{"formula": "Zr2At3Cl3", "sg": "No. 38", "xc": "r2SCAN+rVV10 shifted to the HSE06 gap", "absorption threshold for vertical transitions at α = 10 μm⁻¹ [eV]": 0.87, "photovoltaic efficiency limit of a 0.5 μm film from direct optical transitions [%]": 21.6}
{"formula": "NH4AlCl4", "sg": "No. 88", "xc": "r2SCAN+rVV10 shifted to the HSE06 gap", "refractive index perpendicular to the c axis at 589 nm": 1.62, "c-axis refractive index at 589 nm": 1.64}
{"formula": "cadmium metaphosphate", "sg": "No. 15", "xc": "r2SCAN meta-GGA", "B/G": 2.07, "longitudinal acoustic velocity [km s⁻¹]": 4.76, "shear wave velocity [km s⁻¹]": 2.58, "Debye velocity [km s⁻¹]": 2.88, "characteristic Debye temperature Θ [K]": 358, "minimum lattice thermal conductivity [W/(m·K)]": 0.97}
{"formula": "CrMoF5", "sg": "No. 14", "xc": "r2SCAN+U", "mean atomic volume [Å^3/atom]": 14.7}
{"formula": "Pt2TiAl", "sg": "No. 139", "xc": "r2SCAN meta-GGA", "plasma energy ħω_p [eV]": 5.02, "Fermi velocity v_F (rms) [×10⁵ m/s]": 4.48, "ρ_0λ product [×10⁻¹⁶ Ω m²]": 9.90, "minimum plasma frequency [eV]": 2.64, "ħω_p (max) [eV]": 5.86, "resistivity × MFP along the best axis [×10⁻¹⁶ Ω m²]": 7.45}
{"formula": "Y2Ir2Ga3", "sg": "No. 12", "xc": "r2SCAN meta-GGA", "unscreened Drude plasma energy [eV]": 4.15, "minimum principal-axis bare plasma energy ħω_p,min [eV]": 3.59, "lowest volume plasmon energy E_p [eV]": 14.97, "percentage of solar radiation absorbed by an opaque slab [%]": 46, "daylight transmission at 10 nm thickness [%]": 33, "width of the hyperbolic frequency range [eV]": 0.00}
{"formula": "LaCoGe2", "sg": "No. 63", "xc": "r2SCAN meta-GGA", "ΔH_f [eV atom⁻¹]": -0.66}
{"formula": "MnF3", "sg": "C2/c", "xc": "r2SCAN+U shifted to the HSE06 gap", "index of refraction at 21° to the a-axis for a wavelength of 589 nm": 1.73, "refractive index at 589 nm at 14° to the c axis": 1.94, "refractive index along the b axis at 589 nm": 1.97}
{"formula": "Ca6In5Ge", "sg": "No. 65", "xc": "r2SCAN meta-GGA", "width of the hyperbolic frequency range [eV]": 0.00, "⟨ε_2^inter⟩ (800–2500 nm)": 36}
{"formula": "Pd6InBi", "sg": "P4/mmm", "xc": "r2SCAN meta-GGA", "shear modulus μ [GPa]": 53.9, "modulus of elasticity in tension [GPa]": 145, "Poisson's ratio ν": 0.34, "crystallographic density D_x [g/cm³]": 12.1, "bulk modulus [GPa]": 153, "A^U": 0.22}
{"formula": "SrCoZnGe2", "sg": "No. 119", "xc": "r2SCAN meta-GGA", "largest local spin moment inside an integration sphere [Bohr magnetons]": 1.73}
{"formula": "Ca3Pd7Cu2", "sg": "No. 166", "xc": "r2SCAN meta-GGA", "N_3d(E_F) of Ca in states/(eV·Ca atom)": 0.12, "N_4d(E_F) of Pd in states/(eV·Pd atom)": 0.35, "N_3d(E_F) of Cu in states/(eV·Cu atom)": 0.088}
{"formula": "Ag8ZnAl2", "sg": "No. 12", "xc": "r2SCAN meta-GGA", "D(E_F) [per eV per atom]": 0.24}
{"formula": "PtInF6", "sg": "No. 2", "xc": "r2SCAN meta-GGA", "electron DOS mass m_de [m₀]": 2.3, "effective density of states at the conduction band edge at room temperature [cm⁻³]": 8.7e+19, "separation between the lowest conduction band and the next one of the same spin [eV]": 0.49, "hole eff. mass [m₀]": 28, "m_dh* [m₀]": 15, "300 K effective density of valence-band states N_V [cm⁻³]": 1.5e+21}
{"formula": "VO(PO4)", "sg": "P42/mbc", "xc": "r2SCAN meta-GGA", "avg. Bader charge (V) [e]": 2.37, "avg. Bader charge (P) [e]": 3.91, "avg. Bader charge (O) [e]": -1.26}
{"formula": "La2Rh", "sg": "No. 62", "xc": "r2SCAN meta-GGA", "L*": 77, "a* value": 0.00, "color parameter b*": 2, "C*_ab": 2}